- Ba3Ca3Bi2SbH3 (No. 155): r²SCAN+rVV10 (remark: doubtful: it includes the strain energy of another functional's geometry) energy relative to the composition-weighted average of BaCaBiH and BaCaSbH in their P-6m2 forms 0.372 meV atom⁻¹